Simulation summary

- SnGeSe4 in I-4: PBE E_form -0.28 eV atom⁻¹
- Hf1 N4 Ti1 Zr2 in P-6m2, No. 187, periodic 1/1 multilayer: PBE E_form -1.65 eV atom⁻¹